- tetragonal Hf-Cr-Ir compound Hf₂CrIr (P4/mmm, no. 123): r2SCAN meta-GGA sizes of spin moments (with spin-orbit coupling, Cr) 1.48 μB, net spin moment (with spin-orbit coupling) 1.08 μB per formula unit
- Bi6GeTe10 (R-3m): r²SCAN+rVV10 shifted to the HSE06 gap calculated onset above band gap 0.16 eV, onset of direct absorption at 10 per μm 1.40 eV, direct absorption at 589 nm 100 per μm, efficiency of an ideal solar cell 0.5 μm thick by direct absorption 26.6 %
- triclinic C₂₀H₂₈AuS₆ (P1̄, no. 2): r²SCAN+rVV10 states at the Fermi level per eV per atom of its element (Au 5d) 0.095, states at the Fermi level per eV per atom of its element (C 2p) 0.070, states at the Fermi level per eV per atom of its element (H 1s) 0.001, states at the Fermi level per eV per atom of its element (S 3p) 0.30
- PuGa3 (P63/mmc): r2SCAN meta-GGA electrons per atom (filled shells, Ga 4p) 1.8, band centre from the Fermi level (filled shells, Ga 4p) -3.11 eV
- triclinic Ca₃MgFe₂C₆O₁₈ (P1̄, no. 2): r²SCAN+U mean electron mass 6.20 m_e
- Ca4InBi (P4/mmm): r2SCAN meta-GGA calculated band gap with spin-orbit coupling 0.00 eV
- NiAs-type SnCu: r2SCAN meta-GGA shear modulus 41.8 GPa, Young's modulus 109 GPa, Poisson ratio 0.30, density 8.14 g/cm³, hydrostatic bulk modulus 89.6 GPa, universal anisotropy index 0.78
- Rh2SbAs (Pmc21): r2SCAN meta-GGA resistivity times mean free path along worst axis 35.2 ×10⁻¹⁶ Ω m²
- orthorhombic calcium tin telluride (CaSn₃Te₄) (Cmmm, no. 65): r²SCAN+rVV10 calculated least direct gap 0.29 eV, calculated band gap with spin-orbit coupling 0.00 eV
- Ti4NbRu3 (Pmmm): r2SCAN meta-GGA electrons per atom (filled shells, Ti 3d) 2.8, band centre from the Fermi level (filled shells, Ti 3d) -2.02 eV, electrons per atom (filled shells, Nb 4d) 4.5, band centre from the Fermi level (filled shells, Nb 4d) -1.69 eV, electrons per atom (filled shells, Ru 4d) 7.4, band centre from the Fermi level (filled shells, Ru 4d) -2.63 eV
- hexagonal scandium manganese gallium germanide (Sc₃MnGa₃Ge₂) (P6̄2m, no. 189): r2SCAN meta-GGA states at the Fermi level per eV per atom of its element (Sc 3d) 0.75, states at the Fermi level per eV per atom of its element (Mn 3d) 1.17, states at the Fermi level per eV per atom of its element (Ga 4s) 0.023, states at the Fermi level per eV per atom of its element (Ga 4p) 0.14, states at the Fermi level per eV per atom of its element (Ge 4s) 0.013, states at the Fermi level per eV per atom of its element (Ge 4p) 0.18
- tetragonal Ti-Fe-Au compound Ti₅Fe₄Au (P4/mmm, no. 123): r2SCAN meta-GGA largest spin moment within a sphere 1.86 μB
- YNi2Zn4 (P42/mnm): r2SCAN meta-GGA volume 14.9 Å³/atom
- Cs2ThW3O12 (R-3m): r2SCAN meta-GGA mean Bader basin volume (Cs) 38.3 Å³, mean Bader basin volume (Th) 18.2 Å³, mean Bader basin volume (W) 8.6 Å³, mean Bader basin volume (O) 15.3 Å³
- LuIrH3 (Cmcm): r2SCAN meta-GGA width of hyperbolic range 2.22 eV, mean interband ε2 from 800 to 2500 nm 1.6
- Ag6MnSe4 (I-42m): r2SCAN meta-GGA field gradient Vzz (Mn) -0.12 ×10²¹ V/m², field gradient's asymmetry (Mn) 0.14, quadrupole coupling size (Mn) 0.988 MHz, highest NQR line (Mn) 0.295 MHz, field gradient Vzz (Se) -2.52 ×10²¹ V/m², field gradient's asymmetry (Se) 0.28
- C8H6Br2O (P212121): r²SCAN+rVV10 volume 12.1 Å³/atom
- monoclinic KNdN₄H₈ (C2/c, no. 15): r2SCAN meta-GGA hole mass (at 5° from a) 3.4 m_e, hole mass (along b) 7.0 m_e, hole mass (at 5° from the normal to the ab plane) 8.9 m_e
- triclinic C₅H₄CdN₁₀ (P1̄, no. 2): r²SCAN+rVV10 mean electron mass 18.00 m_e
- rhombohedral Ca-Mg-Pd compound Ca₂MgPd₃ (R3̄m, no. 166): r2SCAN meta-GGA elastic constant (C11) 132 GPa, elastic constant (C12) 49.3 GPa, elastic constant (C13) 50.5 GPa, elastic constant (C33) 135 GPa, elastic constant (C44) 19.9 GPa, elastic constant (C14) 5.6 GPa
- monoclinic cadmium uranium oxide (Cd₂UO₅) (C2/c, no. 15): r2SCAN meta-GGA energy above hull 22 meV/atom, cohesive energy 5.01 eV/atom, density 7.70 g/cm³, formation energy with spin-orbit coupling -2.314 eV/atom
- trigonal niobium manganese silicide (Nb₃Mn₈Si) (P3m1, no. 156): r2SCAN meta-GGA field gradient Vzz (Si) -1.83 ×10²¹ V/m², field gradient's asymmetry (Si) 0.78
- orthorhombic Ti-Pd-Pt compound Ti₂PdPt (Cmmm, no. 65): r2SCAN meta-GGA unscreened plasma energy of free electrons 5.08 eV, least unscreened plasma energy over polarisations 4.90 eV, lowest plasmon 11.80 eV, plasmonic quality −ε1/ε2 at 633 nm 0.29, sunlight absorbed by an opaque piece 39 %, daylight through a 10 nm film 26 %
- cubic Hf-Co-Sn compound HfCo₄Sn (F4̄3m, no. 216): r2SCAN meta-GGA states at the Fermi level per eV per atom of its element (Hf 5d) 0.16, states at the Fermi level per eV per atom of its element (Co 3d) 1.45, states at the Fermi level per eV per atom of its element (Sn 5s) 0.022, states at the Fermi level per eV per atom of its element (Sn 5p) 0.065